Task: estimate the DFT (PBEsol) result for Pd5Cu in No. 65.
Answer: atomic volume 14.0 A^3/atom

Q: What does BEEF-vdW give for Ta6V2Pd in Immm (+0.5% uniaxial strain along [010])?
A: The atomic volume is 17.0 A^3/atom.

Task: estimate the DFT (r2SCAN) result for TeSe3O in No. 1 (+4.5% [010] uniaxial strain) (remark: doubtful: the cells may differ in a second way, such as a distortion that only some of them made, so their differences needn't come from the stated change).
Answer: atomic volume 28.3 A^3/atom

Task: estimate the rev-vdW-DF2 result for MoPt3Te8 in No. 12.
Answer: atomic volume 25.5 A^3/atom